Computed values

Ge2Si (space group #6), Ga at the Si position (site 2 of 4), substituted fraction x = 1/8 by PET-MAD-S 1.6 (machine-learned potential) → ΔE_sub -0.11 eV
VMoN2 (space group #187), Ru at the Mo position, substituted fraction x = 1/8 by GGA-PBEsol → ΔE_sub 2.07 eV
ScInZr2N4 (space group #160), Cd at the In position, substituted fraction x = 1/4 by GGA-PBEsol → ΔE_sub 0.10 eV
MgLu2S4 (space group I41/amd), Cd substituting for Mg, 1 in 4 by RPBE → ΔE_sub 1.49 eV
GeBi2Te4 (space group #166), Sb at the Te position (6-fold site), substituted fraction x = 1/16 by rev-vdW-DF2 → ΔE_sub 0.94 eV
W2Si3C5 (space group #160), B at the Si position (site 2 of 3), substituted fraction x = 1/12 by BLYP (remark: doubtful: it includes the strain energy of another functional's geometry) → ΔE_sub 1.14 eV
GeSi4 (space group #74), In at the Ge position, substituted fraction x = 1/6 by GGA-PBE → ΔE_sub 1.34 eV
V2N3 (space group #164), Mo at the vanadium position, substituted fraction x = 1/14 by GGA-PBE (remark: doubtful: it includes the strain energy of another functional's geometry) → ΔE_sub 1.16 eV
Mo4S5Se3 (space group #156), W at the Mo position (site 1 of 4), substituted fraction x = 1/12 by PBE+D3(BJ) → ΔE_sub 0.26 eV
BiSb3Te6 (space group #8), Cl at the Te position (site 4 of 6), substituted fraction x = 1/18 by PET-MAD-S 1.6+D3(BJ) (machine-learned potential) → ΔE_sub -0.62 eV
diamond (carbon), substitutional Si, substituted fraction x = 1/32 by RPBE (remark: doubtful: it includes the strain energy of another functional's geometry) → ΔE_sub 3.77 eV
Ga3PSb2 (space group #156), S at the P position (site 1 of 2), substituted fraction x = 1/6 by r²SCAN (remark: doubtful: it includes the strain energy of another functional's geometry) → ΔE_sub 0.03 eV
IrRh4Al5 (space group #83), Ga at the Al position (next to 8 Rh), substituted fraction x = 1/15 by GGA-PBEsol → ΔE_sub 0.78 eV
Al2SbAs (space group P-4m2), Te substituting for As, 1 in 8 by MS2 (remark: doubtful: it includes the strain energy of another functional's geometry) → ΔE_sub 1.19 eV
KLaTi2O6 (space group #25), H at the O position (site 4 of 4), substituted fraction x = 1/24 by GGA-PBE (remark: doubtful: it includes the strain energy of another functional's geometry) → ΔE_sub 3.59 eV
InGa3Te2Se2 (space group P3m1), Sn substituting for Ga (next to 1 Ga and 3 Se), 1 in 12 by revPBE+D3(BJ) (remark: doubtful: it includes the strain energy of another functional's geometry) → ΔE_sub 0.89 eV
TiSiC2 (space group #160), Al at the Si position, biaxially strained by -1% in the ordered crystal's own (0001) plane, 1 out of 16 by LDA (remark: doubtful: it includes the strain energy of another functional's geometry) → ΔE_sub 1.44 eV
Cu8SbAs3 (space group Amm2), Sn substituting for As (site 1 of 2), 1 in 6 by LDA (remark: doubtful: it includes the strain energy of another functional's geometry) → ΔE_sub -0.03 eV
Al4P3Sb (space group R3m), Zn substituting for Al (site 4 of 4), 1 in 16 by optB88-vdW (remark: doubtful: it includes the strain energy of another functional's geometry) → ΔE_sub 0.90 eV
ZrCl3 (space group P63/mcm), Hf substituting for Zr, 1 in 6 by LDA (remark: doubtful: it includes the strain energy of another functional's geometry) → ΔE_sub 0.21 eV
15R-SiC (space group R3m), P substituting for Si (site 4 of 5), 1 in 20 by GGA-PBE → ΔE_sub 1.80 eV
C-type gadolinium oxide, Cl at the O position, substituted fraction x = 1/24 by r²SCAN+D4 (remark: doubtful: it includes the strain energy of another functional's geometry) → ΔE_sub 3.85 eV
Ag3In (space group #65), Pt at the Ag position (site 2 of 2), +0.5% biaxial strain in the (110) plane, 1/24 doping by PET-OMat-S (machine-learned potential) → ΔE_sub -0.48 eV
TaNb2CN2 (space group #156), Pb at the Nb position (next to 3 C and 3 N), substituted fraction x = 1/8 by SevenNet-0 (machine-learned potential) → ΔE_sub 4.63 eV